PET-OMat-S (machine-learned potential) predicts that Zn6SeS5 [P31m] has a ZnS–ZnSe mixing energy (P63mc endmembers as reference) of 3.985 meV/atom. DFT-HSE06 gives Zn6Se5S [P31m, #157] (remark: doubtful: it includes the strain energy of another functional's geometry) a ZnS–ZnSe mixing energy (P63mc endmembers as reference) of 3.217 meV/atom.